{"compound": "OH-covered monoclinic HfO2(-111) (2.3 terminal OH nm⁻², 2.3 bridging OH nm⁻²)", "system": "band of the bend of OH bonded to two Hf (the 3rd highest in wavenumber of 7 such; 2 modes per cell) at the reacting site before the step O-H* + O-Hf(OH)3* → (O)2Hf(OH)2* + H2O (earlier: HfCl4 binds at O-H and loses Cl as HCl, then H2O replaces the grafted group's Cl with OH, releasing HCl (three times)), cell covering 1.3 square nanometres", "method": "r2SCAN+rVV10", "remark": "such values missed their lab check in r2SCAN+rVV10", "harmonic wavenumber of the band's lowest mode [cm-1]": 832, "harmonic wavenumber of the band's highest mode [cm-1]": 836}
{"compound": "H-terminated Si(110) (apart from the reaction site)", "system": "band of the bend of SiH bonded to three Si (4 modes per cell) beside the reacting site before the step SiH2Cl2(g) → SiH2Cl* + Cl* (at two bonded surface atoms (bare Si and bare Si)), cell covering 1.3 square nanometres", "method": "r2SCAN+rVV10", "harmonic wavenumber of the band's lowest mode [cm-1]": 605, "harmonic wavenumber of the band's highest mode [cm-1]": 642}
{"compound": "bare (110)-oriented Mo", "system": "band of the rock of CH3 bonded to C (mixed with the bend of CH bonded to two C and N; C-C stretch of CH3 bonded to C; the 2nd highest in wavenumber of 8 such; 4 modes per cell) at the reacting site after the step SiH3(NiPr2) → SiH3* + NiPr2*, cell covering 1.1 square nanometres", "method": "r2SCAN+rVV10", "remark": "such values missed their lab check in r2SCAN+rVV10; the product may have lower forms", "harmonic wavenumber of the band's lowest mode [cm-1]": 1105, "harmonic wavenumber of the band's highest mode [cm-1]": 1132}
{"compound": "surface-hydroxylated α-Al2O3(0001) with bridge-bonded OH at an areal density of 15.3 nm⁻²", "system": "band of the rock of CH3 bonded to Si (mixed with the bend of OH bonded to two Al; the highest in wavenumber of 3 such; 3 modes per cell) at the reacting site before the step O-SiMe3* + ZnEt2 → O-ZnEt* + SiMe3Et (earlier: SiMe3(NMe2) binds at O-H and loses NMe2 as HNMe2), cell covering 1.4 square nanometres", "method": "r2SCAN+rVV10", "remark": "such values missed their lab check in r2SCAN+rVV10", "harmonic wavenumber of the band's lowest mode [cm-1]": 806, "harmonic wavenumber of the band's highest mode [cm-1]": 851, "harmonic wavenumber (as seen by a field normal to the surface) [cm-1]": 824, "harmonic wavenumber (as seen by a field parallel to the surface) [cm-1]": 832}
{"compound": "α-cristobalite SiO2(101) with 4.9 single silanols per nm²", "system": "band of the umbrella of CH3 bonded to N (6 modes per cell) at the reacting site after the step O-H* + HfCp(NMe2)3 → O-Hf(NMe2)3* + CpH, 1.6 nm² cell", "method": "r2SCAN+rVV10", "remark": "such values missed their lab check in r2SCAN+rVV10; the product may have lower forms", "harmonic wavenumber of the band's lowest mode [cm-1]": 1420, "harmonic wavenumber of the band's highest mode [cm-1]": 1453}
{"compound": "β-Si3N4(0001) with 6.0 NH2 and 6.0 NH per nm²", "system": "band of the antisymmetric Mo-C stretch of C bonded to Mo and O (3 modes per cell) at the reacting site after the step Mo(CO)6 → Mo(CO)5* + CO, 1.5 nm² cell", "method": "r2SCAN+rVV10", "remark": "such values missed their lab check in r2SCAN+rVV10; the product may have lower forms; less sure, as it couples to atoms that were held", "harmonic wavenumber of the band's lowest mode [cm-1]": 382, "harmonic wavenumber of the band's highest mode [cm-1]": 417}
{"compound": "bare (111)-oriented Ir", "system": "band of the bend of CH bonded to two C and Ir (mixed with the C-C stretch of CH bonded to two C and Ir; the 4th highest in wavenumber of 5 such; 4 modes per cell) at the reacting site after the step RuCp2 → Ru(C5H5)* + C5H5*, cell covering 1.0 square nanometres", "method": "r2SCAN+rVV10", "remark": "such values missed their lab check in r2SCAN+rVV10; the product may have lower forms", "harmonic wavenumber of the band's lowest mode [cm-1]": 921, "harmonic wavenumber of the band's highest mode [cm-1]": 963}
{"compound": "bare (0001)-oriented Ru", "system": "band of the bend of CH bonded to two C and Ru (the 3rd highest in wavenumber of 7 such; 2 modes per cell) at the reacting site after the step RuCp2 → Ru(C5H5)* + C5H5*, cell covering 1.0 square nanometres", "method": "r2SCAN+rVV10", "remark": "such values missed their lab check in r2SCAN+rVV10; the product may have lower forms", "harmonic wavenumber of the band's lowest mode [cm-1]": 1240, "harmonic wavenumber of the band's highest mode [cm-1]": 1274}
{"compound": "Si0.5Ge0.5(100)-(2×1), with one H on each dimer atom", "system": "band of the Hf-N stretch of N bonded to two C and Hf (mixed with the rock of CH3 bonded to C; 2 modes per cell) at the reacting site after the step Si-H* + Hf(NEtMe)4 → Si-Hf(NEtMe)3* + HNEtMe, 1.2 nm² cell", "method": "r2SCAN+rVV10", "remark": "one random arrangement of the alloy; the product may have lower forms", "harmonic wavenumber of the band's lowest mode [cm-1]": 572, "harmonic wavenumber of the band's highest mode [cm-1]": 590}